Calculations on SrRhIrP2 [P3221, No. 154] with r2SCAN meta-GGA yield a strontium electric field gradient (Vzz) of 3.12 ×10²¹ V/m², an EFG asymmetry parameter η at the Sr site of 0.86, a Sr quadrupolar coupling magnitude of 23.0 MHz, a maximum strontium nuclear quadrupole resonance (NQR) frequency of 3.60 MHz, a rhodium electric field gradient (Vzz) of 8.17 ×10²¹ V/m² and an EFG asymmetry parameter η at the Rh site of 0.32.
Calculations on Hf [P63/mmc] with r2SCAN meta-GGA yield a formation energy from the elements of 0.06 eV atom⁻¹.
Calculations on Rb3Cd2CrCl9 [C2/m, No. 12] with HSE06 hybrid DFT yield a max abs(m) in Cr atomic spheres of 3.45 Bohr magnetons.
Calculations on ZnGa3 [Pm-3m, No. 221] with r2SCAN meta-GGA yield a mean Bader basin volume V_Bader of Zn of 15.3 Å^3 and a mean Bader basin volume V_Bader of Ga of 17.4 Å^3.
With r2SCAN + SOC, we obtain for TaOIBrCl [C2/m, No. 12] an Eg (r2SCAN+SOC) of 1.68 eV.
Calculations on Ca2PbO4 [Pbam, No. 55] with r2SCAN meta-GGA yield a 11 component of the elastic stiffness tensor in Voigt notation of 241 GPa, a 12 component of the elastic stiffness tensor in Voigt notation of 76.4 GPa, a 13 component of the elastic stiffness tensor in Voigt notation of 60.1 GPa, a 22 component of the elastic stiffness tensor in Voigt notation of 157 GPa, a 23 component of the elastic stiffness tensor in Voigt notation of 89.5 GPa and a 33 component of the elastic stiffness tensor in Voigt notation of 222 GPa.
With HSE06 hybrid DFT, we obtain for NaAgZrSe3 [P21/m, No. 11] a theoretical min. direct gap of 1.19 eV and a theoretical band-gap energy (incl. SOC) of 1.09 eV.
With r2SCAN meta-GGA, we obtain for Ga5P3Te2S [Pmm2, No. 25] an average partial charge on gallium by Bader partitioning of 0.89 e, an average partial charge on phosphorus by Bader partitioning of -0.89 e, an average partial charge on tellurium by Bader partitioning of -0.45 e and an average partial charge on sulfur by Bader partitioning of -0.89 e.
With r2SCAN + SOC, we obtain for Rb6CaBr8 [R-3] a hole-band spin splitting of 0.00 meV, a k-linear spin-splitting coefficient of the valence band of 0.00 eV Å, a SOC-induced conduction-band spin splitting of 0.00 meV and a linear spin-splitting coefficient of the conduction band of 0.00 eV Å.
Calculations on LaCrWO6 [P-31c, No. 163] with r2SCAN+U yield a density of states effective mass for electrons of 2.6 m₀, a Nc at 300 K of 1.1e+20 cm⁻³, an energy distance to the next-lowest conduction band with the same spin orientation of 0.08 eV, a spin splitting between the conduction band edges of 0.10 eV, an effective mass of a hole (m*h) of 4.8 m₀ and a valence-band density-of-states effective mass of 6.4 m₀.
Calculations on Mg3GaSn2 [Cmmm, No. 65] with r2SCAN meta-GGA yield an unscreened Drude ħω_p of 7.25 eV, a lowest unscreened intraband plasma energy over electric-field directions of 6.79 eV, a lowest volume plasmon energy Ep of 13.01 eV, a −ε1/ε2 at 633 nm of 0.62, a solar absorptance of an opaque sample of 22 % and a VLT (10 nm film) of 11 %.
Calculations on Zr2ON2 [P1, No. 1] with r2SCAN meta-GGA yield a rate of change of the band gap with pressure of -3.2 meV/GPa, a theoretical bandgap volume deformation potential αV of 0.68 eV, a theoretical volume deformation potential of the minimum direct band gap of 0.18 eV and a bulk modulus of elasticity of 213 GPa.